* Cs2VF4(100) surface (I4/mmm), 10.6-Å-thick slab: GGA-PBEsol (remark: not the ground state) electron affinity 0.49 eV